Computed values

formula & symmetry & system & method & result \\
\hline
Cu2MgSnTe4 & I-42m & (001) surface & r2SCAN+rVV10 & semilocal EA 4.38 eV; ionisation potential from a semi-local functional 4.78 eV \\
Ba₈La₁₅TiO₃₂ (barium lanthanum titanium oxide) & C2/m, #12 & - & hybrid DFT (HSE06) & formation enthalpy -3.22 eV per atom \\
Li₂PrGe₂ (lithium praseodymium germanide) & I4/mmm, #139 & (1 1 0) surface plane & DFT (r2SCAN) & surface energy per unit area 1.04 J/m2 \\
CuIn₃Sb₂Te₂ & P4̄m2, #115 & - & DFT (PBEsol) & magnetic moment 0.00 Bohr magnetons per atom \\